First-principles data

Crystal  Symmetry  Method  Volume [Å³/atom]
MoW2NbTa2  #107  MACE-MPA-0 (machine-learned potential)  17.0